Computed values

| formula | system | method | remark | mean bond distance of Zr to its bonded neighbours [Å] |
|---|---|---|---|---|
| Se-substituted tetragonal ZrO2 (P42/nmc) with Se on 6.25% of the anion sites | relaxed lattice, Zr32O60Se4 simulation cell | r²SCAN+rVV10 | the tetragonal cell is distorted, and is tetragonal only on average | 2.148 |